Computed values

Within r²SCAN, ThPo2 (Pnma) is found to have a density of 10.35 g/cm³, an energy above competing phases of 34 meV/atom and a cohesive energy of 4.47 eV/atom.
Within r²SCAN, Ti2PH2 (P-3m1) is found to have a density of 4.04 g/cm³, an energy above competing phases of 65 meV/atom, a cohesive energy of 4.27 eV/atom and a states at Fermi level of 0.44 per eV per atom.
Within r2SCAN+rVV10, K3AuSO4 (P-43m) is found to have a density of 3.46 g/cm³, an energy above competing phases of 246 meV/atom and a cohesive energy of 3.80 eV/atom.
Within vdW-DF3-opt2, ThGa2C2 (P-3m1) is found to have a density of 9.31 g/cm³, an energy above competing phases of 538 meV/atom and a states at Fermi level of 0.33 per eV per atom.
MgPt2Zn (P4/mmm) was studied in r²SCAN, where its density equals 13.46 g/cm³, its energy above competing phases equals 5 meV/atom, its cohesive energy equals 4.41 eV/atom and its states at Fermi level equals 0.22 per eV per atom.
In experiments on BaGa2SnSe6 (trigonal, R3), the density is 5.253 g/cm³ (153 K, X-ray density). BaGa2SnSe6 (P1) (spin polarization neglected) was studied in r²SCAN, where its density equals 5.03 g/cm³ and its cohesive energy equals 3.61 eV/atom.
Within r²SCAN, In3OBr (R3m) is found to have a density of 5.13 g/cm³, an energy above competing phases of 301 meV/atom and a cohesive energy of 2.90 eV/atom.
Zr3Mo2Si3B (P63/mcm) was studied in r²SCAN, where its density equals 6.67 g/cm³, its energy above competing phases equals 78 meV/atom, its cohesive energy equals 6.15 eV/atom and its states at Fermi level equals 0.42 per eV per atom.